{"formula": "cubic Re2 Si1 Ti1", "sg": "Fm-3m", "xc": "DFT-PBE", "volume [Å3/atom]": 14}
{"formula": "cubic Li1 Ni2 O4", "sg": "Fd-3m", "xc": "r2SCANh", "total magnetic moment per atom [μB/atom]": 0.0}
{"formula": "tetragonal F1 Li4 N1", "sg": "I41/a", "xc": "DFT-HSE06", "total magnetic moment per atom [μB/atom]": 0.0}
{"formula": "monoclinic Cl1 F2 Rb1 Sn1", "sg": "Cm", "xc": "DFT-HSE06", "calculated minimum vertical gap between the valence and conduction bands [eV]": 4.60}
{"formula": "monoclinic Br4 In1 O1 Ta1", "sg": "C2", "xc": "HSE06+D3", "total magnetic moment per atom [μB/atom]": 0.0}
{"formula": "orthorhombic Br1 C2 Fe1 Gd2", "sg": "Amm2", "xc": "r2SCAN+rVV10", "site magnetic moment (max.) [Bohr magnetons]": 6.97, "magnetisation μ_0M [T]": 0.00, "abs(P(E_F)) [%]": 0.0, "magnetic energy difference ΔE = E_other − E_FM (lowest-energy other order) [meV per magnetic atom]": -18}
{"formula": "triclinic magnesium aluminum hydride (MgAl2H8)", "sg": "P1", "case": "spin-unpolarized", "experimental value": "MgAl2H8 (P-3m1): formation enthalpy = -23.1 kcal/mol", "xc": "vdW-DF-cx", "ΔH_f [eV per atom]": 0.0}
{"formula": "rhombohedral Be3 Co4", "sg": "R-3", "xc": "DFT-r2SCAN", "ρ_calc [g cm⁻³]": 6.96, "signed distance to the hull of all other phases (positive above) [meV per atom]": 24, "E_coh [eV per atom]": 4.46, "DOS at the Fermi level [per eV per atom]": 0.75}